Simulation summary

Task: estimate the LDA result for FeAlSr2O6 in Fm-3m (remark: not the ground state; doubtful: the cell and its end members may not have kept one structure).
Answer: energy relative to the composition-weighted average of SrFeO3 and SrAlO3 in their Pm-3m forms -47.64 meV atom⁻¹